monoclinic Mg4Pt2AgPd5 (space group C2/m, #12) | MACE-MPA-0 (machine-learned potential) | volume 16 Å³/atom
Ir2Ni (space group Immm) | DFT (r2SCAN) | volume 13 Å³/atom
tetragonal Ba2IrO4 (space group P4/mmm, #123), neutral Vac_O center, 28-atom supercell, elemental reference states | DFT (LDA) (remark: not the ground state; doubtful: it includes the strain energy of another functional's geometry) | defect formation energy 4.0 eV
trigonal GeP (space group P-3m1, #164), sheet, thickness 1 layer | HSE06+D3(BJ) | electron affinity 4.2 eV
Pd13Te3 (space group Fd-3m), Cu substituting for Pd (next to 1 Te), 1 in 26 | DFT (r2SCAN) | density of states within about 0.4 eV of the Fermi level 0.568 states/eV per atom
SbVO4 (space group I41md) | hybrid DFT (HSE06) | theoretical gap between filled and empty levels 1.700 eV | largest spin moment on one atom 1.642 μB
hexagonal Mn4AlC2As (space group P-6m2, #187) | DFT-PBEsol | volume 11 Å³/atom
monoclinic Hf3TaS4Se4 (space group Cm, #8), neutral Vac_Se center (site 4 of 4), supercell of 24 atoms | rVV10 | density of states within about 0.4 eV of the Fermi level 0.480 states/eV per atom
orthorhombic Ba8Cu3Au3Zn2 (space group Fmm2, #42) | DFT (LDA) (remark: doubtful: it includes the strain energy of another functional's geometry) | energy of formation -0.3 eV/atom
Mn3Au4 (space group I4/mmm), (110) surface, 11.7 Å film | GAM (remark: not the ground state) | theoretical band gap 0.0 eV
cubic Fr2RbGaF6 (space group Fm-3m, #225), neutral Rb_Fr center, supercell of 30 atoms | B1WC | theoretical widest gap near the Fermi level 7.595 eV | theoretical gap between filled and empty levels 7.595 eV
monoclinic Pt3Pd3S11Cl (space group C2/m, #12), middle impurity pair | PBE0 (remark: doubtful: it includes the strain energy of another functional's geometry) | interaction energy of the pair (negative for attraction) 0.694 eV
monoclinic Zr2Nb2C3 (space group C2/m, #12) | DFT (r2SCAN) | shortest distance between two atoms 2.173 Å
Co6BGe2 (space group P-62m) | SevenNet-0 (machine-learned potential) | energy of formation -0.2 eV/atom
tetragonal Y3Co2Ni (space group P4/mmm, #123) | hybrid DFT (HSE06) | theoretical band gap 0.0 eV
La8PtPd5 (space group I-4), Li substituting for Pd (site 1 of 2), 1 in 10 | DFT (r2SCAN) | density of states within about 0.4 eV of the Fermi level 0.967 states/eV per atom